{"compound": "CsKNaP", "space_group": "P-3m1, #164", "system": "(10-10)-oriented surface, 13.5 Å thick", "method": "HSE06", "remark": "doubtful: the result may have an error that comes from the set-up or the analysis", "calculated direct gap E_g,dir [eV]": 0.352}
{"compound": "calcium hydride iodide (CaHI)", "space_group": "P4/nmm, #129", "system": "nanosheet, 2 monolayers", "method": "rev-vdW-DF2", "calculated direct gap E_g,dir [eV]": 3.727}